* Sc₅Bi₄Te (110) surface (space group No. 87), 13.2 Å film: GGA-PBEsol work function φ 3.97 eV
* Ruddlesden–Popper Sr₃V₂O₇: HSE06 hybrid DFT computed E_gap 0.00 eV
* Ba8Zn3HgO12 (space group P1): MACE-MPA-0 (machine-learned potential) mixing energy relative to Ba₂ZnO₃ and Ba₂HgO₃ in the C2/c structure 6.240 meV per atom
* Ti₆Ru₅Ir (001) surface (space group No. 71), 12.9 Å film: r2SCAN+SOC DOS near EF (about ±0.2 eV) 0.575 states/eV per atom
* V6RhCo (space group Pm-3), Ni substituting for Co, 1 in 4: GGA-PBEsol DOS near EF (about ±0.4 eV) 1.020 states/eV per atom
* anti-B-sesquioxide-type Mg₃N₂ (001) surface, 10.6 Å film: HSE06 hybrid DFT ionization potential (IP) 4.06 eV
* LiTl₂GaF₆ (space group No. 164), neutral Ga on the Tl site, 30-atom cell, from the pure elements: HSE06 hybrid DFT (remark: doubtful: it includes the strain energy of another functional's geometry) defect formation enthalpy ΔHf 0.82 eV
* CrAg₃S₄ (space group No. 121), neutral Cr monovacancy, 32-atom cell: TASK DOS near EF (about ±0.4 eV) 0.552 states/eV per atom, spin polarisation in the vicinity of the Fermi level 24.35 %, largest single-site spin moment (m_max) 2.121 μB